First-principles data

Q: What does BEEF-vdW give for a neutral Ru vacancy in Ru2IrSi3 (space group P4/mmm) (24-atom cell)?
A: The near-Fermi-level density of states (DOS, window half-width ≈ 0.4 eV) is 0.425 states/eV per atom.

Task: estimate the DFT (PBEsol) result for a neutral O_i center in BaZnGa2Al (space group I-4m2) (25-atom cell).
Answer: near-Fermi-level density of states (DOS, window half-width ≈ 0.4 eV) 0.342 states/eV per atom

Task: estimate the rSCAN result for a neutral Zr vacancy (site 3 of 4) in ScZr9In2 (space group P4/mmm) (24-atom cell).
Answer: near-Fermi-level density of states (DOS, window half-width ≈ 0.4 eV) 1.054 states/eV per atom

Task: estimate the r2SCAN meta-GGA result for I substituting for S (next to 1 Ca and 3 Mo) in CaMo6S8 (space group R-3) (6.25% I).
Answer: near-Fermi-level density of states (DOS, window half-width ≈ 0.4 eV) 0.421 states/eV per atom

Task: estimate the r2SCAN-L result for PdTl2F5 (space group P4/mmm).
Answer: near-Fermi-level density of states (DOS, window half-width ≈ 0.4 eV) 0.106 states/eV per atom

Task: estimate the r2SCAN meta-GGA result for Sc2Al (space group P6_3/mmc).
Answer: near-Fermi-level density of states (DOS, window half-width ≈ 0.4 eV) 1.038 states/eV per atom

Q: What does SCAN+rVV10 give for a Cd_Au center in Pd2AuIn (space group P4/mmm) (1 in 8)?
A: The near-Fermi-level density of states (DOS, window half-width ≈ 0.4 eV) is 0.222 states/eV per atom.

Q: What does HSE06 hybrid DFT give for a Ge_C center in Mn2ZnC (space group R-3m) (1 in 7)?
A: The near-Fermi-level density of states (DOS, window half-width ≈ 0.4 eV) is 0.331 states/eV per atom, the spin polarisation in the vicinity of the Fermi level is -12.45 % and the maximum site-projected spin moment is 3.387 μB.